V2FePt3 (P2/c) by r²SCAN → theoretical density 14.53 g cm⁻³, cohesion energy 5.73 eV atom⁻¹, total density of states (TDOS) at EF 0.596 per eV per atom
Na3AuS2 (R-3c) by r²SCAN → theoretical density 3.95 g cm⁻³, cohesion energy 3.16 eV atom⁻¹
TlI3 (Pmma) by r2SCAN+rVV10 → theoretical density 5.98 g cm⁻³, cohesion energy 1.98 eV atom⁻¹
Y5Rh4C8Cl2 (Amm2) by GGA-PBE → theoretical density 5.17 g cm⁻³, decomposition energy (negative if stable) 106 meV/atom, cohesion energy 6.37 eV atom⁻¹, total density of states (TDOS) at EF 0.25 per eV per atom